Compound	Space group	Method	Calculated minimum direct band gap [eV]
CdZn3S2Te2	R3m	SCAN0	1.551